r2SCAN gives erbium palladium antimonide (Er3Pd8Sb4) (Fm-3m, no. 225) a density of states at the Fermi level of 0.56 per eV per atom.

r2SCAN gives Sr3SeO6 (P21/c) an electron effective mass mn* (density of states) of 0.87 m_0, an effective density of states in the conduction band at 300 K of 2e+19 cm⁻³, a ΔE to next CB of 0.00 eV, a hole eff. mass of 9.7 m_0, a mdh* of 13 m_0 and an effective density of states for holes at T = 300 K of 1.2e+21 cm⁻³.

r2SCAN predicts that the Nb-Al-Sn compound Nb6AlSn (Amm2, no. 38) has an interband imaginary permittivity ε″ at 0.5 eV of 68, an interband imaginary permittivity ε″ at 0.75 eV of 69, an interband imaginary permittivity ε″ at 1 eV of 53, an interband imaginary permittivity ε″ at 1.25 eV of 40, an interband imaginary permittivity ε″ at 1.5 eV of 37 and an interband imaginary permittivity ε″ at 2 eV of 25.

r2SCAN gives BaYMn2S5 (P4/mmm) a number of 5p electrons per barium atom in filled states of 6.0, an EF-referenced center of mass of the occupied Ba 5p partial DOS of -13.44 eV, a number of 4d electrons per yttrium atom in filled states of 1.7, a number of 3d electrons per manganese atom in filled states of 5.3, an EF-referenced center of mass of the occupied Mn 3d partial DOS of -3.24 eV and a number of 3p electrons per sulfur atom in filled states of 5.0.

r2SCAN+U predicts that FeRuO4 (P21/c) has a B/G of 2.19, a longitudinal sound velocity vL of 7.67 km/s, a transverse speed of sound of 4.09 km/s, an average sound velocity of 4.57 km/s, a ΘD of 621 K and a minimum phonon thermal conductivity of 1.8 W/m-K.

r2SCAN predicts that PdPtCu2 (P4/mmm) has a CIE L* of 83, a redness (a*) of -1, a yellowness (b*) of 7 and a CIELAB chroma of 7.

r2SCAN shifted to the HSE06 gap + SOC gives BiAlTeO6 (P-31c) a no(589 nm) of 2.16 and a nc(589 nm) of 2.20.

HSE06 gives KSn(SO4)F (P-1, no. 2) a calculated direct band gap of 5.03 eV, a calculated band gap including spin-orbit coupling of 4.90 eV and a calculated Eg^dir (with SOC) of 5.00 eV.